First-principles data

LiPbRu2O8 (space group C2/m) by r²SCAN => shortest Ru–O distance 1.71 Å, shortest Li–O distance 2.02 Å, shortest Pb–O distance 2.49 Å
AgTi2S4 (silver titanium sulfide) (space group C2/m) by r²SCAN => shortest Ti–S distance 2.43 Å, shortest Ag–S distance 2.64 Å
KNaBeI4 (potassium sodium beryllium iodide) (space group P21/m) by r²SCAN+rVV10 => shortest Be–I distance 2.40 Å, shortest Na–I distance 3.15 Å, shortest K–I distance 3.45 Å
Ba2Sr6Cu5Co3O24 (space group P2) by r²SCAN+U => shortest Co–O distance 1.81 Å, shortest Cu–O distance 1.91 Å, shortest Sr–O distance 2.62 Å, shortest Ba–O distance 2.71 Å
InNb4S8 (indium niobium sulfide) (space group F-43m) by r²SCAN => shortest Nb–S distance 2.42 Å, shortest In–S distance 2.45 Å
SrLaFeTiO6 (space group F-43m) by r²SCAN+U => shortest Ti–O distance 1.94 Å, shortest Fe–O distance 1.98 Å, shortest La–O distance 2.77 Å, shortest Sr–O distance 2.77 Å
RbTlPtF6 (rubidium thallium platinum fluoride) (space group P312) by r²SCAN => shortest Pt–F distance 1.95 Å, shortest Tl–F distance 2.72 Å, shortest Rb–F distance 2.87 Å
LiTaH4 (lithium tantalum hydride) (space group P4/mmm) by r²SCAN => shortest Ta–H distance 1.93 Å, shortest Li–H distance 1.97 Å
Zr2Ni6Ga (space group P-3m1) by r²SCAN => shortest Ni–Ga distance 2.36 Å, shortest Zr–Ni distance 2.68 Å
ZrRuRhPt (space group Pmmm) by r²SCAN => shortest Rh–Pt distance 2.78 Å, shortest Zr–Ru distance 2.78 Å
Rb2UI4Cl2 (space group C2/m) by r²SCAN+U => shortest U–Cl distance 2.57 Å, shortest U–I distance 3.05 Å, shortest Rb–Cl distance 3.48 Å
C3H4ON2S (space group P-1) by r²SCAN+rVV10 => shortest H–N distance 1.03 Å, shortest C–H distance 1.09 Å, shortest C–O distance 1.22 Å, shortest C–N distance 1.34 Å, shortest C–S distance 1.66 Å